* a 2-atom Al cluster on bare GaN(10-10), lowest form found, unreacted with the surface: r2SCAN+rVV10 (remark: this method missed its lab check) cluster binding energy per atom vs. separated adatoms on the surface (positive = bound) 0.31 eV, reaction energy for cluster(N) → cluster(N−1) + isolated adatom, all adsorbed 0.62 eV, E/atom above the bulk metal 0.34 eV, binding energy per atom relative to free atoms (positive = bound) 3.40 eV
* gaseous TiF2(NMe2)2, name: bis(dimethylamido)difluorotitanium: B2GP-PLYP-D3(BJ)//ωB97X-D3(BJ) (remark: not checked against measurements; spin-contaminated) adiabatic ionization potential 7.95 eV
* single Sb atom on S-deficient freestanding monolayer 1T-PtS₂, with a closest pair of S atoms removed from the top and bottom surfaces: HSE06+rVV10 on r2SCAN+rVV10 geometries (remark: the same calculation in r2SCAN+rVV10 missed its lab check; may not be converged; the empty opening is metastable) adsorption energy at the most stable site, relative to the isolated atom (positive = bound) 4.21 eV, relative energy of the permeation transition state (reference: isolated atom) -2.48 eV, energy at the most stable site relative to an adatom on the pristine sheet -3.12 eV, saddle-point energy for permeation through the sheet, relative to an adatom on the pristine sheet -1.39 eV
* amorphous InGaZnO₄, In atom (bonded to 6 O; 3.86 Å from the defect) at an O vacancy holding one H (charge +1; as H on metal; the missing O was bonded to 2 Ga and 1 Zn; nearest metals Ga at 1.8 Å, Zn at 1.8 Å, Ga at 2.9 Å, Zn at 3.8 Å and Ga at 3.9 Å): r²SCAN (remark: not checked against measurements; a learned potential made the glass; without the cell's charged background, about 0.2 eV higher per unit of positive charge; with the core hole its sign may differ) initial-state ΔBE(In 1s) vs. the In mean in the defect-free film -0.19 eV, initial-state ΔBE(In 1s) vs. the same atom without the defect -0.02 eV
* SnH₂(SH)⁻ + H dissociation channel of electron attachment to an isolated SnH₃(SH) molecule: r2SCAN-D4//ωB97X-D3(BJ) (remark: not checked against measurements) thermochemical threshold at 0 K 0.74 eV
* dipolar dissociation (DD) channel e⁻ + MoOF₂ → F⁻ + [MoOF]⁺ + e⁻ (gas phase): ωB97M-V//ωB97X-D3(BJ) (remark: not checked against measurements) thermochemical threshold at 0 K 10.64 eV
* the reactant complex of the gas-phase oxidative addition Ru(CO)3 + HI → RuHI(CO)3, singlet: PW6B95-D3(BJ)//ωB97X-D3(BJ) (remark: not checked against measurements) enthalpy relative to the separated reactants at 298 K -86.1 kJ mol⁻¹
* C-doped Σ5 (310)[001] symmetric tilt grain boundary in bcc Mo, solute concentration per unit boundary area: 1.27 nm⁻²: RPBE (remark: the same calculation in r2SCAN missed its lab check) segregation energy at the most stable site, relative to the most stable site in bulk Mo (negative = bound) -2.08 eV
* P42/nmc-phase ZrO₂ whose cation sites are 6.25% Gd and whose O sites are 1.56% vacant, the vacancies compensating the dopant, σ = 0, single SQS configuration, Zr₃₀Gd₂O₆₃: DFT-LDA (remark: the same calculation in r2SCAN+rVV10 missed its lab check) mean static relative permittivity at constant strain 35.9, lowest principal static dielectric constant at constant strain 24.1, intermediate principal low-frequency dielectric constant at constant strain, ionic plus electronic 39.5, highest principal static k value at fixed strain 44.3
* amorphous multicomponent oxide with In, Ga and Zn cations in a mole ratio of 1:1:4, Ga atom (bonded to 4 O; 3.81 Å from the defect) (the lower in coupling of 2 such) at interstitial H (charge -1; as H on metal; nearest metals Zn at 1.6 Å, Zn at 1.7 Å, Zn at 2.9 Å, Ga at 3.2 Å and In at 3.5 Å): r²SCAN (remark: such values missed their lab check; a learned potential made the glass; usually not the lowest form at this charge; includes a lasting rearrangement of the glass) ⁷¹Ga C_Q -18.8 MHz, η (EFG) 0.30
* reaction Rh(C2H4)2(acac)* → Rh(C2H4)2* + acac* on Rh(211) precovered with 11.2 B per nm², 1.78 nm² cell, acac: acetylacetonate: rev-vdW-DF2 (remark: this method missed its lab check on clean surfaces' barriers; DFT didn't follow the whole path; it binds differently on the clean surface) change in transition-state energy from the clean surface, with both energies relative to the gas 0.18 eV
* cubic SiC (3C, F-43m) doped with 4.5×10²⁰ cm⁻³ Sn (0.926% of the C sites), neutral dopants arranged periodically, fixed undoped r2SCAN cell, without spin-orbit interaction: TASK on r2SCAN geometries (remark: not checked against measurements) scattering potential of the dopant for conduction electrons (product of cell volume and r.m.s. matrix element, wave vector change 1.44 Å⁻¹, 0.00 eV from the band edge) 110 eV Å³
* CHCHCHCHCH adsorbed on Co/Si-terminated CoSi(100): RPBE//rev-vdW-DF2 (remark: the same calculation in rev-vdW-DF2 missed its lab check) formation energy referenced to gas-phase CH₄ and H₂ 6.73 eV
* hydroxylated α-cristobalite SiO₂(101) (4.9 single silanols/nm²) after adsorption of 2.5 HCl/nm², simulation cell with a 1.63 nm² cross-section parallel to the surface: r2SCAN+rVV10 mean Bader charge on the unmodified surface, lifted O bonded to 2 added H -1.46 e, mean Bader charge after the modification, lifted surface O bonded to 2 H of the added atoms -1.21 e
* wurtzite GaN with 4.17% Zn and 4.17% Ti on the cation sublattice, single-domain, fully relaxed Ga₄₄Zn₂Ti₂N₄₈ supercell, one special quasi-random structure: r²SCAN (remark: the same calculation in r2SCAN+rVV10 missed its lab check) piezoelectric tensor component d33 2.7 pm/V, piezoelectric tensor component d31 -1.4 pm/V, piezoelectric tensor component d15 -2.7 pm/V, effective d33,f of a film clamped by its substrate, along c 1.97 pm/V
* amorphous multicomponent oxide with In, Ga and Zn cations in a mole ratio of 5:1:6, O atom (bonded to 2 In, 1 Ga and 1 Zn; 2.63 Å from the defect) at an O vacancy holding one H (charge -1; as H on metal; the missing O was bonded to 3 In; nearest metals In at 1.9 Å, In at 2.2 Å, In at 2.4 Å, In at 2.5 Å and Ga at 3.6 Å): r²SCAN (remark: not checked against measurements; a learned potential made the glass; it may ionize in a larger cell; metals trap two of the electrons, and in HSE06 such forms are almost never as stable as charge +1; includes a lasting rearrangement of the glass; without the cell's charged background, about 0.2 eV higher per unit of positive charge; with the core hole its sign may differ) initial-state ΔBE(O 1s) vs. the O mean in the defect-free film 0.53 eV, initial-state ΔBE(O 1s) vs. the same atom without the defect 0.17 eV